MgMn₂N₂ (P4₂/nmc)
functional: HSE06 hybrid DFT
theoretical bandgap: 1.8 eV

K8Os3TaNb4O24 (P4/mmm)
functional: r2SCAN meta-GGA
highest magnetic moment on any atom: 1.16 μ_B
μ_0M_s: 0.00 T
E(lowest non-FM order) − E(FM): -141 meV per magnetic atom

Cu₄In₂GaAlS₈ (P4̄), light: 638, lifetime: 1, gap: HSE06, bands: semilocal
functional: HSE06, with r2SCAN's spin-orbit correction
theoretical absorber band gap in the cell: 1.85 eV

AuSbS₂ (P2₁/m)
functional: r2SCAN+rVV10
heat of formation: -0.1 eV per atom

LaRhWO₆ (P2₁/m), spin-unpolarized
functional: r2SCAN meta-GGA
calculated density: 7.35 g/cc
cohesive energy per atom: 6.20 eV per atom

Cu₂Sb (Fm3̄m), spin-unpolarized
functional: r2SCAN+rVV10
heat of formation: 0.2 eV per atom
measured: Cu2Sb (P4/nmm): formation enthalpy = -11.7 kJ/mol, or -0.0404 eV/atom (298 K)

CeThO4 (P4/mmm)
functional: r2SCAN meta-GGA
heat of formation: -3.9 eV per atom

Li₃Fe₂(PO₄)₃ (R3̄)
functional: r2SCAN+U
heat of formation: -2.4 eV per atom

Cs₆LiTl₅Sn₇ (P1)
functional: HSE06 hybrid DFT
theoretical bandgap: 1.2 eV

Cr2Si (C2/m)
functional: r2SCAN meta-GGA
heat of formation: -0.1 eV per atom

Mg₄InPSe₄ (P3m1)
functional: r2SCAN+rVV10
volume: 21 A^3/atom

YAlMoN₄ (Cmcm)
functional: r2SCAN meta-GGA
heat of formation: -1.1 eV per atom

Sr2LaO3 (P63/mmc)
functional: r2SCAN meta-GGA
highest magnetic moment on any atom: 0.25 μ_B
μ_0M_s: 0.00 T
E(lowest non-FM order) − E(FM): -8 meV per magnetic atom

NaCu₃Mg₂Ru₂O₁₂ (Pn3̄)
functional: r2SCAN+U
total magnetic moment per atom: 0.0 Bohr magnetons per atom

Ge₂Si₃Se₅ (P4̄m2)
functional: r2SCAN+rVV10
volume: 24 A^3/atom

Ce₃EuErN₅ (R3m)
functional: r2SCAN meta-GGA
volume: 16 A^3/atom